Simulation summary

monoclinic CuNbO3 (space group C2/m), O vacancy, most favourable growth environment for this defect, position 4i, (x, y, z) = (0.13, 0, 0.44); r²SCAN with HSE06 band edges (remark: further charges may be stable); E_form at the VBM (q = +2): 0.41 eV; E_form at the VBM (q = 0): 3.42 eV
triclinic PbC12N4H10Br2 (space group P-1), Br vacancy, Δμ from equilibrium with the host's decomposition products; r²SCAN+rVV10 with HSE06 band edges (remark: further charges may be stable); E_form at the VBM (q = +1): -1.29 eV
Ba2GeP2 (space group P21/c), Se on P's site, site 4e at 0.24 0.6 0.66, in the growth that favours it most; r²SCAN+rVV10 with HSE06 band edges; E_form at the VBM (q = +1): 0.65 eV; E_form at the VBM (q = -1): 2.23 eV
orthorhombic lanthanum gallate, Ga vacancy, in the growth environment that most promotes this defect; r²SCAN with HSE06 band edges (remark: further charges may be stable); E_form at the VBM (q = +1): 3.98 eV; E_form at the VBM (q = -1): 6.58 eV; E_form at the VBM (q = -2): 7.72 eV; E_form at the VBM (q = -3): 9.06 eV